Computed values

CuGaO2 (R3m), +0.75% uniaxial strain along [11-20] by DFT (PBEsol) => electronic density of states near the Fermi level (within about 0.2 eV) 0.353 states/eV per atom, energy difference ΔE with respect to the unstrained lattice 0.138 meV per atom, tension-positive uniaxial stress 0.555 GPa
Na2Be2AsSb (P-6m2) by SCAN => effective mass of electrons 0.46 m₀